Task: estimate the r2SCAN result for Zr2MnAl3 (R-3m, no. 166).
Answer: resistivity times mean free path along worst axis 32.4 ×10⁻¹⁶ Ω m²

Q: What does r2SCAN give for Ca2AuSi3 (Fmmm, no. 69)?
A: The interband ε2 (0.5 eV) is 18, the interband ε2 (0.75 eV) is 31, the interband ε2 (1 eV) is 14, the interband ε2 (1.25 eV) is 9.0, the interband ε2 (1.5 eV) is 7.4 and the interband ε2 (2 eV) is 11.

Task: estimate the r2SCAN result for CaAg5Zn2 (Immm).
Answer: unscreened plasma energy of free electrons 5.62 eV, least unscreened plasma energy over polarisations 5.39 eV, lowest plasmon 7.89 eV, plasmonic quality −ε1/ε2 at 633 nm 2.5, sunlight absorbed by an opaque piece 18 % and daylight through a 10 nm film 40 %

Q: What does r2SCAN give for SrLa4Ag5 (P4/mmm, no. 123)?
A: The nearest neighbours (La–Ag) is 3.25 Å and the nearest neighbours (Sr–Ag) is 3.43 Å.